[harmonic transition-state theory on optB88-vdW//rev-vdW-DF2] reaction CH3NCH* + O* → CH3NC* + OH* on the Mo(321) surface (remark: the same calculation in rev-vdW-DF2 missed its lab check on barriers): log10 of the forward rate constant in s⁻¹ (200 °C, per site at unit coverages) = -0.5, log10 of the forward rate constant in s⁻¹ (300 °C, per site at unit coverages) = 1.9, log10 of the forward rate constant in s⁻¹ (400 °C, per site at unit coverages) = 3.6, log10 of the backward rate constant in s⁻¹ (300 °C, per site at unit coverages) = 4.2
[harmonic transition-state theory on optB88-vdW//rev-vdW-DF2] the reaction HCOOH* → CHOH* + O* on Ru(0001) precovered with 5.9 CO per nm², 1.02 nm² cell (remark: the same calculation in rev-vdW-DF2 missed its lab check on clean surfaces' barriers): log10 of the forward rate constant in s⁻¹ (200 °C) = 3.3, log10 of the forward rate constant in s⁻¹ (300 °C) = 4.9, log10 of the forward rate constant in s⁻¹ (400 °C) = 6.0
[harmonic transition-state theory on RPBE//rev-vdW-DF2] H–N bond scission of NH* to H* + N* over Rh(111): log10 of the forward rate constant in s⁻¹ (200 °C) = 2.0, log10 of the forward rate constant in s⁻¹ (300 °C) = 4.0, log10 of the forward rate constant in s⁻¹ (400 °C) = 5.4, log10 of the backward rate constant in s⁻¹ (300 °C, per site at unit coverages) = 4.1
[harmonic transition-state theory on rev-vdW-DF2] reaction Ir(cod)(Cp)* → Ir(cod)* + (Cp)* on Ir(211), cod: 1,5-cyclooctadiene (remark: this method missed its lab check on barriers; the path may rise further; only an estimate, as no saddle converged): log10 of the forward rate constant in s⁻¹ (200 °C) = 7.0, log10 of the forward rate constant in s⁻¹ (300 °C) = 8.0, log10 of the forward rate constant in s⁻¹ (400 °C) = 8.7, log10 of the backward rate constant in s⁻¹ (300 °C, per site at unit coverages) = -24.6, log10 of the reaction probability per collision from the gas (300 °C) = 0.0
[harmonic transition-state theory on rev-vdW-DF2] conversion of adsorbed Mo(NH3)F5 to adsorbed Mo(NH2)(HF)F4 on Mo/N-terminated β-Mo2N(001) (remark: this method missed its lab check on barriers; a reactant or product has no intact minimum; further bonds break past the saddle): log10 of the forward rate constant in s⁻¹ (200 °C) = 7.7, log10 of the forward rate constant in s⁻¹ (300 °C) = 8.7, log10 of the forward rate constant in s⁻¹ (400 °C) = 9.4